a rearranged form of bare monoclinic HfO2(001), after replacing 0.9 O per nm² by S, 1.05 nm² cell
functional: r2SCAN+rVV10
Bader charge state (average net charge) of newly added S attached to 3 Hf: -1.25 e
average S-Hf distance for added S with 3 bonded Hf neighbors: 2.702 Å

rearranged bare (0001) surface of β-Si3N4 after fluorine replaces 0.7 nitrogen atoms per square nanometer in a ratio of 3 F to one N, 1.50 nm² supercell
functional: r2SCAN+rVV10
remark: a rebuilt layer, which a real surface needn't reach
Bader charge state (average net charge) of newly added F attached to 1 Si: -0.87 e
average F-Si distance for added F with 1 bonded Si neighbors: 1.574 Å

initially bare InP(110), after adsorbing 2.0 HBr per nm², 1.47 nm² cell
functional: r2SCAN+rVV10
Bader charge state (average net charge) of newly added H attached to 1 P: -0.45 e
average H-P distance for added H with 1 bonded P neighbors: 1.415 Å

rearranged model of F-containing a-SiO2 with O replaced at an areal density of 2.8 nm⁻² by 2 F per O, 1.45 nm² supercell
functional: r2SCAN+rVV10
remark: one patch of a glass that a learned potential made
Bader charge state (average net charge) of newly added F attached to 1 Si: -0.86 e
average F-Si distance for added F with 1 bonded Si neighbors: 1.572 Å

a rearranged form of amorphous InGaZnO4 with OH, after adsorbing 3.4 HF per nm², 1.16 nm² cell
functional: r2SCAN+rVV10
remark: a rebuilt layer, which a real surface needn't reach; one patch of a glass that a learned potential made
Bader charge state (average net charge) of newly added F attached to 1 Ga: -0.78 e
average F-Ga distance for added F with 1 bonded Ga neighbors: 1.831 Å

AlN(10-10) from a bare start, with 2.2 N per nm² substituted, each by 3 F, 0.93 nm² supercell
functional: r2SCAN+rVV10
Bader charge state (average net charge) of newly added F attached to 1 Al: -0.88 e
average F-Al distance for added F with 1 bonded Al neighbors: 1.651 Å

pristine GaN(10-10) after adsorption of 6.1 HF/nm², 0.99 nm² supercell
functional: r2SCAN+rVV10
Bader charge state (average net charge) of newly added F attached to 1 Ga: -0.75 e
average F-Ga distance for added F with 1 bonded Ga neighbors: 1.768 Å

Cu(111) surface carrying 13.7 adsorbed bromine atoms per nm², with no termination before adsorption, 0.66 nm² supercell
functional: r2SCAN+rVV10
remark: a rebuilt layer, which a real surface needn't reach
Bader charge state (average net charge) of newly added Br attached to 2 Cu: -0.45 e
average Br-Cu distance for added Br with 2 bonded Cu neighbors: 2.346 Å

HF adsorbed at 1.1 nm⁻² on hydroxylated bixbyite In2O3(111) bearing 3.4 bridge-bonded OH per nm², 1.78 nm² supercell
functional: r2SCAN+rVV10
remark: a rebuilt layer, which a real surface needn't reach
Bader charge state (average net charge) of newly added H attached to 1 O: 0.62 e
average H-O distance for added H with 1 bonded O neighbors: 0.981 Å

fluorine-modified NiSi(010) (initially bare, 3.5 adsorbed F/nm², Pnma indexing with b as the smallest lattice constant), 1.13 nm² supercell
functional: r2SCAN+rVV10
remark: the starting surface has a lower form
Bader charge state (average net charge) of newly added F attached to 1 Si: -0.87 e
average F-Si distance for added F with 1 bonded Si neighbors: 1.599 Å

Pt(110) surface carrying 6.9 adsorbed chlorine atoms per nm², with no termination before adsorption, 0.87 nm² supercell
functional: r2SCAN+rVV10
remark: its electronic state is in doubt; r2SCAN+rVV10's magnetism here may be an artefact
Bader charge state (average net charge) of newly added Cl attached to 2 Pt: -0.30 e
average Cl-Pt distance for added Cl with 2 bonded Pt neighbors: 2.414 Å

Si(100)-(2×1):H (one H on each dimer atom) with 3.4 H per nm² replaced by I, 1.18 nm² supercell
functional: r2SCAN+rVV10
Bader charge state (average net charge) of newly added I attached to 1 Si: -0.54 e
average I-Si distance for added I with 1 bonded Si neighbors: 2.471 Å

initially bare Si0.5Ge0.5(100), with buckled dimers (p(2×2)), after adsorbing 3.3 F per nm², 1.23 nm² supercell
functional: r2SCAN+rVV10
remark: one random arrangement of the alloy
Bader charge state (average net charge) of newly added F attached to 1 Si: -0.88 e
average F-Si distance for added F with 1 bonded Si neighbors: 1.608 Å

Al(111) surface carrying 29.0 adsorbed hydrogen atoms per nm², with no termination before adsorption, 0.83 nm² supercell
functional: r2SCAN+rVV10
remark: a rebuilt layer, which a real surface needn't reach
mean Bader atomic charge qB of added H bonded to 2 neighboring Al, one or more of them over 0.6 Å higher than the H: -0.82 e
mean H–Al bond distance for added H coordinated to 2 Al and lying more than 0.6 Å below at least one of them: 1.751 Å

hydroxylated anatase TiO2(001) [4.7 terminal OH nm⁻², 4.7 OH nm⁻² → F], 1.28 nm² supercell
functional: r2SCAN+rVV10
Bader charge state (average net charge) of newly added F attached to 1 Ti: -0.60 e
average F-Ti distance for added F with 1 bonded Ti neighbors: 1.750 Å